According to r2SCAN, Al1 Nd2 Ni4 Si3 [P-4m2] has a cell volume per atom of 15.7 A^3/atom.
At the PBEsol level, As3 B1 In3 N1 [Cm] shows a calculated E_gap of 0.00 eV.
At the HLE17 level, Hf2NbGe2 [P4/mbm] shows an electronic DOS in a window of about ±0.2 eV centered on the Fermi energy of 0.488 states/eV per atom.
According to SevenNet-l3i5 (machine-learned potential), Cd1 Hg3 Te7 Zn3 [R3m] has an elastic tensor component C44 of 12.44 GPa, a Voigt-Reuss-Hill Poisson ratio ν_VRH of 0.326, a polycrystalline longitudinal sound velocity of 2.959 km s⁻¹, a transverse elastic wave velocity in the polycrystal of 1.502 km s⁻¹ and a Debye temperature derived from elastic moduli of 155.4 K.
According to PBEsol, C1 In1 Yb3 [Pm-3m] (-1.5% uniaxial strain along [111]) (remark: doubtful: two programs disagree under PBEsol) has an electronic DOS in a window of about ±0.2 eV centered on the Fermi energy of 1.501 states/eV per atom and a uniaxial stress (+ tensile, − compressive) of -0.802 GPa.
At the MACE-MPA-0 (machine-learned potential) level, C15 ZrCo2 [Fd-3m] shows a polycrystalline longitudinal sound velocity of 5.206 km s⁻¹, a transverse elastic wave velocity in the polycrystal of 2.307 km s⁻¹ and a Debye temperature derived from elastic moduli of 322.5 K. Measurements on ZrCo2 (Fd-3m) find a Debye temperature of 420 K (from elastic constants).
At the MACE-MPA-0 (machine-learned potential) level, Al2 Bi1 O5 [C2/c] shows a minimum optical phonon frequency ω_min at the Γ point (imaginary modes negative) of -130.4 cm-1.
According to PBEsol+DMFT, Cu2 Ga1 Mn1 [P4/mmm] has a largest long-lived d-shell local moment in the paramagnetic state of 2.800 Bohr magnetons and a largest instantaneous d-shell magnetic moment of 3.116 Bohr magnetons.
At the r2SCAN level, Au1 Sb1 Sn1 [F-43m] shows an incompressibility of 74 GPa.
According to r2SCAN, C2 Cr3 Ga1 [P6_3/mmc] (-0.5% uniaxial strain along [11-20]) has an electronic DOS in a window of about ±0.4 eV centered on the Fermi energy of 0.635 states/eV per atom, a degree of spin polarisation around EF of 45.81 % and a maximum local spin moment of 1.920 Bohr magnetons.
At the PBEsol level, Al4 B1 P5 [R3m] (remark: doubtful) shows an average electron effective mass of 0.22 m_e.
According to HSE12, Au2 Co1 Ni2 [I4mm] has an electronic DOS in a window of about ±0.2 eV centered on the Fermi energy of 0.188 states/eV per atom, a degree of spin polarisation around EF of -11.73 % and a maximum local spin moment of 1.893 Bohr magnetons.